Simulation summary

Ag4Zn3 (Cmmm), neutral Ag vacancy (15-fold site), 28-site supercell, μ_Zn at the Zn-rich limit
functional: GGA-PBEsol
formation enthalpy: 0.9 eV

BaPt4Al6 (P-6m2), neutral native Al interstitial, 33-atom cell, μi = μi(pure element)
functional: HSE
remark: doubtful: it includes the strain energy of another functional's geometry
formation enthalpy: 2.2 eV

Ga8TeSe5S2 (P3m1), neutral S vacancy (site 2 of 2), 48-atom cell, μi = μi(pure element)
functional: HSE06+D3(BJ)
remark: doubtful: it includes the strain energy of another functional's geometry
formation enthalpy: 4.0 eV

In4N3P (P3m1), neutral In vacancy (site 2 of 4), 32-atom cell, μi = μi(pure element)
functional: HSE
remark: doubtful: it includes the strain energy of another functional's geometry
formation enthalpy: 5.9 eV

Hf2TaSe4Te2 (P3m1), neutral Se vacancy (site 3 of 4), 36-atom cell, μi = μi(pure element)
functional: rVV10
formation enthalpy: 3.7 eV

HfTi2VSi8 (P1), neutral Ti vacancy (site 2 of 2), 36-atom cell, μi = μi(pure element)
functional: PET-MAD-S 1.6 (machine-learned potential)
formation enthalpy: 2.9 eV

CsHSe (R3m), neutral Se vacancy, 36-atom cell, μi = μi(pure element)
functional: LDA
remark: doubtful: it includes the strain energy of another functional's geometry
formation enthalpy: 2.3 eV

Sc4Al3N7 (Cm), neutral Al vacancy (site 3 of 3), 42-atom cell, from the pure elements
functional: LDA
remark: doubtful: it includes the strain energy of another functional's geometry
formation enthalpy: 7.6 eV

Ru8GeSi7 (P4/mmm), neutral Ge-on-Si antisite (site 1 of 5), 32-atom cell, from the pure elements
functional: r²SCAN
formation enthalpy: 1.0 eV

Ga7As5Sb2 (P1), neutral As-on-Sb antisite (site 2 of 2), 28-atom cell, from the pure elements
functional: HSE
formation enthalpy: -0.5 eV

ordered Ta0.5Nb0.5Pt7 (P4/mmm), neutral Ta on the Pt site (site 4 of 5), 32-atom cell, μi = μi(pure element)
functional: GGA-PBEsol
formation enthalpy: -0.4 eV

La2Te5 (Cmcm), neutral native La interstitial, 28-site supercell, μ_La at the La-rich limit
functional: r²SCAN+D3(BJ)
remark: doubtful: the cell, or its vacuum, may be too small for this result
formation enthalpy: 1.7 eV

La3CuAl3Si2 (P31m), neutral Al vacancy, 27-atom cell, μi = μi(pure element)
functional: HSE
remark: doubtful: it includes the strain energy of another functional's geometry
formation enthalpy: 1.4 eV

RhPtPdSn (Pmmm), neutral Pt on the Sn site, 32-atom cell, μi = μi(pure element)
functional: r²SCAN
formation enthalpy: 2.1 eV

Ca5As4P4 (C2/m), neutral Li interstitial, 26-atom cell, μi = μi(pure element)
functional: PET-OMat-S+D3(BJ) (machine-learned potential)
formation enthalpy: -0.2 eV

MgZnGa4O8 (R3m), neutral O vacancy (next to 4 Ga), 28-atom cell, μi = μi(pure element)
functional: MACE-MPA-0 (machine-learned potential)
formation enthalpy: 5.4 eV